DFT results

r2SCAN gives Mo as a dilute alloying solute in tetragonal Ti4N5 in I4/m, no. 87 a heat of solution of Mo of -1.33 eV, a heat of solution of Mo at saturation of 0.20 eV and a change of volume by one atom of Mo of 0.5 Å³.
r2SCAN gives Mo as a dilute alloying solute in orthorhombic MnFe6Co5 in Cmmm, no. 65 a heat of solution of Mo of 0.58 eV, a heat of solution of Mo at saturation of 0.58 eV and a change of volume by one atom of Mo of 3.8 Å³.